First-principles data

| crystal | symmetry | case | functional | remark | surface energy [J/m2] |
|---|---|---|---|---|---|
| La5GaSe4(100) surface | I4/m | slab thickness = 19.2 Å | DFT (r2SCAN) | - | 0.89 |
| Ni3Fe(100) surface | P4/nmm | slab thickness = 7.3 Å | PET-OMat-S (machine-learned potential) | - | 2.45 |
| SrLa2Sn2(100) surface | P4/mbm | slab thickness = 13.5 Å | DFT (LDA) | doubtful: it includes the strain energy of another functional's geometry | 1.07 |
| NbFeGe | Pnma | (001) surface, 10.5 Å film | vdW-DF | doubtful: it includes the strain energy of another functional's geometry | 1.70 |